Simulation summary

orthorhombic Pd₃Cu₂Ge (Cmmm, no. 65), -3% strain along [010], no Poisson relaxation by r2SCAN (remark: without LO-TO splitting) -> highest optical phonon frequency at Γ 235 1/cm